Calculated properties

With PBEsol, we obtain for Cr3NiP4 (space group #8) a density of states within about 0.4 eV of the Fermi level of 0.799 states/eV per atom, a spin polarisation near the Fermi level of 4.35 %, a largest spin moment on one atom of 0.854 μB and an energy relative to the Pm order of 37.00 meV/atom.